Calculated properties

Task: estimate the RPBE on rescaled rev-vdW-DF2 geometries result for a layer of atomic N on the Si-terminated ZrSi2(021) surface (axes c < a < b, 4.9 N atoms/nm²) (remark: the same calculation in rev-vdW-DF2 missed its lab check on pure metals).
Answer: integral adsorption energy per N atom relative to gaseous NH3 − 3/2 H2, negative if exothermic 0.34 eV